Compound, Symmetry, Theory, Result, experiment
Ti2Si2O7, C2/m, "HSE06, on the structure from r²SCAN", ε_inf 3.40, -
magnesium titanium nitride (Mg4TiN4), P-1, r²SCANh, ε_inf 5.12; minimum optical phonon frequency at q = 0 169 cm^-1; maximum zone-center phonon frequency with LO-TO splitting 840 cm^-1, -
calcium niobium oxide (Ca4Nb2O9), P21/c, HSE06, ε_inf 3.93; minimum optical phonon frequency at q = 0 77 cm^-1; maximum zone-center phonon frequency with LO-TO splitting 821 cm^-1, -
ZnCu2SiTe4, I-4, r2SCAN, ε_inf 10.97, -
polar orthorhombic hafnium dioxide, Pca21, PBE0, ε_inf 4.40; minimum optical phonon frequency at q = 0 123 cm^-1; maximum zone-center phonon frequency with LO-TO splitting 795 cm^-1, HfO2 (phase not stated): electronic permittivity = 4 (from refractive index squared)